HfO2(-111) (monoclinic, clean surface), F atom (bonded to C, and to Hf of the surface) of intact adsorbed CHF3, θ = 0.76 nm⁻² by HSE06 ΔSCF on r2SCAN+rVV10 geometries (remark: its lab check passed, but had no case like this) => core-level F 1s binding energy (from the vacuum level of the adsorbate-free surface, calibrated to one measured line) 693.83 eV
partially F-terminated AlN(0001) (three F to every four top Al atoms), surface F atom (bonded to Al; 0.3 Å below the adsorbate-free surface's top heavy atom) beside intact adsorbed CO, θ = 1.00 nm⁻² by PBEsol ΔSCF on r2SCAN+rVV10 geometries (remark: its lab check passed, but had no case like this; the slab has an unscreened polarization field; the slab's own field lowers the top's lines by roughly 0.55 eV against the substrate's; a bond of the surface opens) => core-level F 1s binding energy (from the vacuum level of the adsorbate-free surface, calibrated to one measured line) 691.07 eV
hydroxylated wurtzite ZnO(10-10), with 3.0 terminal OH, 3.0 bridging OH and 3.0 H2O per nm², F atom (in C5HF6O2; bonded to C; one of 6 alike) of reacted hexafluoroacetylacetone (enol) (split into C5HF6O2 (on Zn) and H (on O)), coverage 0.75 per nm² by r2SCAN ΔSCF on r2SCAN+rVV10 geometries (remark: its lab check passed, but had no case like this; other products may be lower) => core-level F 1s binding energy (from the vacuum level of the adsorbate-free surface, calibrated to one measured line) 693.12 eV